Calculated properties

Formula, Functional, Remark, Energy barrier measured from the isolated adsorbed reactants [eV]
reaction MoH(NH2)Cp2* + H* → Mo(NH2)Cp2* + H2* on Mo/N-terminated β-Mo2N(001), r2SCAN+rVV10//rev-vdW-DF2, the same calculation in rev-vdW-DF2 missed its lab check; further bonds break past the saddle, 1.31